Crystal	Case	Theory	Remark	Equilibrium defect charge for any Fermi-level position within the band gap of monolayer WSe2 [e]
O vacancy in the near-interface region of amorphous HfO2 on a single WSe2 layer	5.0 Å deep in the a-HfO2 layer measured from interface 2, bonded to 3 Hf	HSE06+D3(BJ)	one site in one model; shallow levels aren't counted; the defect moves or rebonds away from this site; a lower structure may be missing	2